Simulation summary

AM05 predicts that CeCuGe (cerium copper germanide) (space group P6$_{3}$/mmc) (-1.6% biaxial strain parallel to (0001)) has a calculated bandgap energy of 0.0 eV.

DFT (LDA) gives Mg$_{4}$CdS$_{5}$ (magnesium cadmium sulfide) (space group R3m) (fixed Mg$_{4}$CdSe$_{5}$ cell) a calculated bandgap energy of 1.6 eV.